Computed values

ωB97M-V/SMD//B3LYP-D4 with no outer waters run on aqueous conversion of [WO2(C2H4O2)2(OH)2] (distorted octahedral, singlet, ligand bound by 2 carboxyl O, protonated at carboxyl O ×2) to [WO2(C2H3O2)(C2H4O2)(OH)] (octahedral, singlet, ligand bound by 3 carboxyl O, protonated at carboxyl O), balanced by liquid water; ligand, in any protonation state: acetate (remark: not checked against measurements) finished: standard Gibbs energy change (ΔG°, 25 °C) = 2.8 kJ mol⁻¹
PBE0-D3(BJ)//ωB97X-D3(BJ) run on homogeneous gas reaction in which SiH2Cl2 and Al(CH3)3 swap ligands to yield SiH2ClCH3 and Al(CH3)2Cl (remark: not checked against measurements) finished: enthalpy change from reactants to products at 298 K = -87.1 kJ mol⁻¹
transition-state theory on ωB97M-V//r2SCAN+rVV10 run on amorphous SiO2 with 4.1 OH per 100 Å² of surface, reaction O-H* + Hf(NMe2)4 → O-Hf(NMe2)3* + HNMe2 (Hf(NMe2)4 = tetrakis(dimethylamido)hafnium) at a full inhibitor layer of bis(dimethylamino)dimethylsilane (bound by SiMe2(NMe2)2 + H* → SiC4H12N* + C2H7N; 2.1 per nm²), less one molecule per cell,, A = 1.45 nm², P = 10 Pa (remark: not checked against measurements; one patch of a glass that a learned potential made; the reference layer relaxed to a lower form; the slab has a lower form; with estimated vibrations) finished: Arrhenius activation energy for desorption of the gaseous product at 250 °C = 0.62 eV, log10 k in s⁻¹ for the product desorption step at 250 °C = 10.8
ωB97M-V/C-PCM//B3LYP-D4 run on the aqueous cleavage of the In-O bond of In(OH)2(H2O)-OSn(OH)3 (a cluster model of an oxide of In, Ga, Zn or Sn, such as IGZO or ITO) by HF with H3O⁺, 3 further explicit waters, etchant at 1 mol/L, its parts already together, a path on which the metal first binds the new group (remark: this method missed its lab check; includes the metal's uptake of water; the metal may hold too few waters; forms with a further bridge, which can be much lower, were left out) finished: ΔGRC relative to isolated reactants (T = 25 °C) = -166.7 kJ mol⁻¹, Gibbs free energy of the first transition state (In-F bond formation) relative to the separated reactants at 25 °C = -130.2 kJ mol⁻¹, Gibbs free energy change from the separated reactants to the bond-intact intermediate bearing a new non-water ligand on the metal center at 25 °C = -199.4 kJ mol⁻¹, relative free energy of TS2 at 25 °C (In-O cleavage, separated reactants taken as zero) = -128.3 kJ mol⁻¹, free energy of the product complex with respect to the isolated reactants at 25 °C = -179.9 kJ mol⁻¹
HSE06 ΔSCF on r2SCAN+rVV10 geometries run on 4H-SiC(0001) with a monolayer of OH (one on each top Si site), Hf atom (bonded to 4 I, and to 3 O of the surface) of intact adsorbed HfI4, coverage = 1.02/nm2 (remark: not checked against measurements; an idealized termination; less sure for a transition metal in a compound) finished: XPS chemical shift of Hf 4f7/2 vs. Hf bonded to 4 I in HfI4(g) = -1.60 eV
r2SCAN+rVV10 run on hydrogenated amorphous silicon carbide (a-SiC:H, 42 at.% H, Si40C44H60 cell), reaction Si-Si + H2 → Si-H + H-Si of one molecule with one Si-Si bond, on average for 3 bonds taken as representative (remark: barely checked against measurements; the glass is a bond-switching model; probably about 0.2 eV too low, to judge by coupled cluster on molecules; at some sites a higher saddle may lie on the way; at some sites the search may have missed a lower form) finished: energy of the transition state with respect to the separated reactants (free molecule and glass) = 2.99 eV
LAK run on Ga2Sr [P6/mmm], r2SCAN-optimized geometry finished: ρ₀λ product along a (constant mean free path approximation) = 17.2 ×10⁻¹⁶ Ω m², ρ₀λ product along c (constant mean free path approximation) = 38.5 ×10⁻¹⁶ Ω m², ρλ (constant λ, from direction-averaged σ) = 21.1 ×10⁻¹⁶ Ω m²
PBEsol on rescaled r2SCAN geometries run on Mo [Im-3m], unsupported (110) film with a thickness of 0.89 nm, made, d = 4 ML, current parallel to [1-1-1], T = 300 K (remark: not checked against measurements) finished: ballistic conductance per unit width = 19.3 G₀/nm, specific ballistic conductance Gb/A = 1.69 ×10¹⁵ S/m², ballistic G/A as a fraction of the bulk value = 1.31, conductivity relative to bulk at the same constant relaxation time = 1.06